Simulation summary

We ran PET-OMat-S (machine-learned potential) on Pt2Ni2SiGe3 (Pm) (+1.2% uniaxial strain along [010]) and found that its E(ε) − E(0) is 0.377 meV atom⁻¹ and its uniaxial stress σ (positive in tension) is 0.709 GPa. When high quartz (O2Si) (+2% biaxial strain in the (0001) plane, other dimensions held) is calculated with PET-OMAD-S (machine-learned potential), the E(ε) − E(0) is 9.268 meV atom⁻¹ and the average in-plane normal stress (+ tensile, − compressive) is 5.237 GPa. We ran PET-MAD-S 1.6 (machine-learned potential) on antifluorite Li2Te (Fm-3m, No. 225) (+0.75% uniaxial strain along [001]) and found that its E(ε) − E(0) is 0.181 meV atom⁻¹ and its uniaxial stress σ (positive in tension) is 0.316 GPa. When Fe5Mn3 (Cmm2, No. 35) (+4.5% shear strain between [100] and [001]) is calculated with MACE-MPA-0 (machine-learned potential), the E(ε) − E(0) is 9.068 meV atom⁻¹ and the τ is 5.796 GPa. When AuBr (P42/ncm) (+2.4% biaxial strain in the (001) plane) is calculated with MACE-MPA-0+D3(BJ) (machine-learned potential), the E(ε) − E(0) is 2.094 meV atom⁻¹ and the average in-plane normal stress (+ tensile, − compressive) is 0.504 GPa. We ran DFT (PBEsol) on KLiTe (P4/nmm) (-2% biaxial strain in the (001) plane) and found that its E(ε) − E(0) is 2.826 meV atom⁻¹ and its average in-plane normal stress (+ tensile, − compressive) is -0.805 GPa. We ran DFT (PBE) on rhombohedral KNbO3 (-1% biaxial strain in the (0001) plane) and found that its E(ε) − E(0) is 2.257 meV atom⁻¹ and its average in-plane normal stress (+ tensile, − compressive) is -2.582 GPa. We ran DFT (r2SCAN) on AsGaInSb (P3m1, No. 156) (-0.75% biaxial strain in the (0001) plane) and found that its E(ε) − E(0) is 1.224 meV atom⁻¹ and its average in-plane normal stress (+ tensile, − compressive) is -0.915 GPa. We ran DFT (LDA) on CaCu2O2 (I41/amd, No. 141) (-1.6% uniaxial strain along [110]) and found that its E(ε) − E(0) is 0.694 meV atom⁻¹ and its uniaxial stress σ (positive in tension) is -1.155 GPa. When Si4GeSn3 (Cm) (-1% uniaxial strain along [100]) is calculated with DFT (r2SCAN), the E(ε) − E(0) is 0.981 meV atom⁻¹ and the uniaxial stress σ (positive in tension) is -1.172 GPa. When AlNbO4 (Imm2) (+2% biaxial strain in the (001) plane) is calculated with DFT (PBE), the E(ε) − E(0) is 4.532 meV atom⁻¹ and the average in-plane normal stress (+ tensile, − compressive) is 2.172 GPa. When Al3Co6TaTi2 (Pmm2, No. 25) (+1% biaxial strain in the (001) plane) is calculated with MACE-MPA-0 (machine-learned potential), the E(ε) − E(0) is 1.871 meV atom⁻¹ and the average in-plane normal stress (+ tensile, − compressive) is 2.277 GPa. When MoSi6W2 (C2/m, No. 12) (-3% biaxial strain in the (001) plane) is calculated with PET-OMAD-S (machine-learned potential), the E(ε) − E(0) is 38.42 meV atom⁻¹ and the average in-plane normal stress (+ tensile, − compressive) is -16.13 GPa. We ran DFT (PBE) on hexagonal-diamond Ge (P63/mmc, No. 194) (+2.4% uniaxial strain along [11-20]) and found that its E(ε) − E(0) is 4.373 meV atom⁻¹ and its uniaxial stress σ (positive in tension) is 2.490 GPa. When Hg2SSe (P3m1, No. 156) (+2.4% biaxial strain in the (0001) plane, other dimensions held) is calculated with DFT (r2SCAN), the E(ε) − E(0) is 10.95 meV atom⁻¹ and the average in-plane normal stress (+ tensile, − compressive) is 2.585 GPa. When a two-dimensional (2D) nanosheet of Cd2ClP (+0.8% uniaxial strain in its plane, at right angles to a shortest lattice vector) is calculated with DFT (PBE), the E(ε) − E(0) is 0.110 meV atom⁻¹ and the uniaxial stress (tension positive) is 0.178 N/m. When H4K2Na2S3Se (Cm, No. 8) (+6.75% shear strain between [100] and [010]) is calculated with PET-OMAD-S+D3(BJ) (machine-learned potential), the E(ε) − E(0) is 6.041 meV atom⁻¹ and the τ is 1.435 GPa. We ran SevenNet-0 (machine-learned potential) on AlGa2InO6 (R3, No. 146) (+1% uniaxial strain along [1-100]) and found that its E(ε) − E(0) is 0.699 meV atom⁻¹ and its uniaxial stress σ (positive in tension) is 2.121 GPa. We ran PET-OMat-S (machine-learned potential) on β-Ag2Te (P21/c, No. 14) (+3% biaxial strain in the (001) plane) and found that its E(ε) − E(0) is 8.361 meV atom⁻¹ and its average in-plane normal stress (+ tensile, − compressive) is 1.829 GPa. We ran PET-MAD-S 1.6 (machine-learned potential) on fluorite-type NiSi2 (+3% biaxial strain in the (001) plane) and found that its E(ε) − E(0) is 17.17 meV atom⁻¹ and its average in-plane normal stress (+ tensile, − compressive) is 6.273 GPa. When Cu3Ni (R-3m, No. 166) (-2% biaxial strain in the (0001) plane) is calculated with MEAM (force field), the E(ε) − E(0) is 10.00 meV atom⁻¹ and the average in-plane normal stress (+ tensile, − compressive) is -7.368 GPa. When wurtzite OZn (+1.2% uniaxial strain along [0001]) is calculated with Tersoff (force field), the E(ε) − E(0) is 0.788 meV atom⁻¹ and the uniaxial stress σ (positive in tension) is 1.811 GPa. We ran DFT (PBEsol) on a two-dimensional (2D) nanosheet of S5SeW3 (+2.25% uniaxial strain along a shortest lattice vector) and found that its E(ε) − E(0) is 5.960 meV atom⁻¹ and its uniaxial stress (tension positive) is 2.957 N/m. We ran DFT (r2SCAN) on GaIn3Te4 (I422, No. 97) (+3% biaxial strain in the (001) plane, other dimensions held) and found that its E(ε) − E(0) is 8.027 meV atom⁻¹ and its average in-plane normal stress (+ tensile, − compressive) is 1.272 GPa.